According to LDA, a neutral Sn-on-Si antisite in SnSiO4 [P-421m] (24-atom cell) has a mean outward shift of the defect site's first shell of neighbours of 0.172 Å and a largest shift of a host atom of 0.216 Å.

At the GGA-PBEsol level, the TiWGe (10-10) surface [No. 189] (slab thickness = 18.2 Å) shows a work function of 4.37 eV.

According to GGA-PBE, RhAl3 [No. 221] has a density of states within about 0.4 eV of the Fermi level of 0.305 states/eV per atom.

According to PET-OMat-S (machine-learned potential), Cr2Te3 [R-3] has an elastic constant C44 of 31.74 GPa, a highest zone-centre vibration of the computed cell of 220.9 cm⁻¹, a Poisson's ratio (Hill average) of 0.188, a longitudinal speed of sound in a polycrystal of 3.281 km/s, a transverse speed of sound in a polycrystal of 2.034 km/s and an elastic Debye temperature of 227.3 K.

When Fe (phase not stated) is measured, the mean surface energy is 1.915 J/m² (at high temperature, in vacuum or inert gas, zero creep). According to r2SCAN+rVV10, the (001) surface of Fe [Fm-3m] (13.6 Å film) (remark: doubtful: it includes the strain energy of another functional's geometry) has a surface energy of 4.04 J/m².

In experiments on bulk SiC (3C, F-43m), the smallest direct gap is 6.0 eV (298 K). At the GGA-PBE level, the 4H-silicon carbide (10-10) surface (5.3 Å film with H-terminated surfaces) shows a theoretical smallest direct gap of 3.242 eV.

According to PBE+D3, a neutral C-on-Si antisite in SiC3 [R3m] (under -0.75% of biaxial strain in the (0001) plane ({111} on the underlying cubic axes), 28-atom cell, Si-rich) (remark: doubtful: it includes the strain energy of another functional's geometry) has a formation energy of -0.79 eV.

According to EAM (force field), the PdAu (11-20) surface [No. 187] (slab thickness = 4.2 Å) has a surface energy of 1.46 J/m².

At the r²SCAN level, HfZrGeTiO8 [I-4] (remark: doubtful) shows a mean electron effective mass of 6.81 electron masses.

According to GGA-PBEsol, a neutral v_{As} center (site 2 of 2) in ordered AlP0.5As0.5 [No. 115] (supercell size: 24 atoms) (remark: doubtful) has a net spin moment of the cell of 0.334 μB and a largest spin moment on one atom of 0.026 μB.

According to rSCAN, In4Ga2AsP5 [No. 8] (remark: doubtful: it includes the strain energy of another functional's geometry) has a formation energy of -0.41 eV per atom.

According to WC, the CoCuAl3 (11-20) surface [No. 156] (slab thickness = 8.1 Å) has a density of states within about 0.2 eV of the Fermi level of 0.484 states/eV per atom.

According to optB88-vdW, an isolated sheet of Bi2Sb2SeSTe4 [No. 8] (layer number N = 1) (remark: doubtful) has an ionization potential of 6.05 eV.

According to GGA-PBE, Ba4HgCdSn2 [No. 166] (remark: doubtful) has an elastic constant C44 of 14.90 GPa, a Poisson's ratio (Hill average) of 0.235, a longitudinal speed of sound in a polycrystal of 2.782 km/s, a transverse speed of sound in a polycrystal of 1.637 km/s and an elastic Debye temperature of 160.4 K.

According to r²SCAN, VMoN2 [No. 187] has a density of states within about 0.2 eV of the Fermi level of 0.520 states/eV per atom.

According to LDA, the GaAl5As6 (100) surface [No. 12] (slab thickness = 6.7 Å) has a work function of 4.70 eV.